Task: estimate the r2SCAN result for Ba₂Ga₃Si (P6/mmm) ((11-20)-plane biaxial strain: -2%).
Answer: lattice constant a 8.554 Å, c lattice constant 5.028 Å, mass per unit volume 5.263 g cm⁻³, average nearest-neighbor distance 2.807 Å, distance from barium to the closest atom in its first coordination shell 3.500 Å and longest Ba–neighbour distance in the first coordination sphere 3.568 Å

Task: estimate the r2SCAN result for NbNi₄Ga (C2/m) ((010)-plane biaxial strain: +1%).
Answer: lattice constant a 8.353 Å, b lattice parameter 3.400 Å, c lattice constant 5.465 Å, mass per unit volume 8.991 g cm⁻³, average nearest-neighbor distance 2.526 Å and distance from nickel to the closest atom in its first coordination shell 2.513 Å

Q: What does r2SCAN+D3(BJ) give for LaIBr2 (Cmc21) (+1% uniaxial strain along [100])?
A: The lattice constant a is 4.337 Å, the b lattice parameter is 13.42 Å, the c lattice constant is 9.564 Å, the mass per unit volume is 5.079 g cm⁻³, the average nearest-neighbor distance is 3.085 Å and the distance from iodine to the closest atom in its first coordination shell is 3.304 Å.

Q: What does r2SCAN give for Ag₃Au₃O₄ (R-3m)?
A: The lattice constant a is 6.556 Å, the c lattice constant is 13.34 Å, the mass per unit volume is 9.816 g cm⁻³ and the average nearest-neighbor distance is 2.022 Å.

Q: What does r2SCAN give for Cd₈S₆SeTe (R3m) (-1% strain applied along the [0001] axis)?
A: The lattice constant a is 4.249 Å, the c lattice constant is 82.31 Å, the mass per unit volume is 5.026 g cm⁻³, the average nearest-neighbor distance is 2.567 Å, the distance from selenium to the closest atom in its first coordination shell is 2.625 Å and the longest Se–neighbour distance in the first coordination sphere is 2.626 Å.

Q: What does r2SCAN give for Pb2Sb2O4BrCl (Amm2) (+1.6% uniaxial strain along [001])?
A: The lattice constant a is 5.468 Å, the b lattice parameter is 5.647 Å, the c lattice constant is 12.82 Å, the mass per unit volume is 7.025 g cm⁻³, the average nearest-neighbor distance is 2.409 Å and the distance from chlorine to the closest atom in its first coordination shell is 3.175 Å.

Task: estimate the r2SCAN result for ZnSeF (C2).
Answer: lattice constant a 8.451 Å, b lattice parameter 6.362 Å, c lattice constant 5.933 Å, mass per unit volume 4.309 g cm⁻³, average nearest-neighbor distance 2.085 Å and average nearest-neighbor distance around Se (CN = 3) 2.417 Å

Experimentally, CaCuO2 (P4/mmm) has a = 3.85, c = 3.16 Å (tetragonal).
Task: estimate the r2SCAN result for infinite-layer CaCuO₂.
Answer: lattice constant a 3.833 Å, c lattice constant 3.164 Å, mass per unit volume 4.844 g cm⁻³, average nearest-neighbor distance 2.059 Å, distance from copper to the closest atom in its first coordination shell 1.917 Å and longest Cu–neighbour distance in the first coordination sphere 1.917 Å

Q: What does PBEsol give for CaSb₂SnO₆ (R3)?
A: The lattice constant a is 5.915 Å, the c lattice constant is 15.53 Å, the mass per unit volume is 5.275 g cm⁻³, the average nearest-neighbor distance is 2.055 Å, the distance from oxygen to the closest atom in its first coordination shell is 2.022 Å and the longest O–neighbour distance in the first coordination sphere is 2.209 Å.

Measurements on unstrained Rb2CdF4 (K2NiF4 type, I4/mmm) find a = 4.414, c = 13.98 Å.
Q: What does r2SCAN give for Rb₂CdF₄ (I4/mmm) ((001)-plane biaxial strain: +0.8%)?
A: The lattice constant a is 4.446 Å, the c lattice constant is 13.83 Å, the mass per unit volume is 4.367 g cm⁻³, the average nearest-neighbor distance is 2.356 Å, the distance from cadmium to the closest atom in its first coordination shell is 2.201 Å and the longest Cd–neighbour distance in the first coordination sphere is 2.223 Å.

Task: estimate the r2SCAN result for V₂Mn (I4/mmm) ((110)-plane biaxial strain: -1.5%).
Answer: lattice constant a 2.873 Å, c lattice constant 8.677 Å, mass per unit volume 7.277 g cm⁻³, average nearest-neighbor distance 2.439 Å, distance from manganese to the closest atom in its first coordination shell 2.439 Å and longest Mn–neighbour distance in the first coordination sphere 2.487 Å

Task: estimate the r2SCAN result for TaNb₃Ni₂ (Amm2).
Answer: lattice constant a 3.566 Å, b lattice parameter 4.200 Å, c lattice constant 12.33 Å, mass per unit volume 10.38 g cm⁻³, average nearest-neighbor distance 2.605 Å and distance from nickel to the closest atom in its first coordination shell 2.595 Å